First-principles data

Calculations on Ag2HgSiSeTe3 (Cm) with DFT-PBEsol yield a wavenumber of the lowest-lying optical phonon at the Brillouin zone centre (negative if imaginary) of 20.78 cm⁻¹.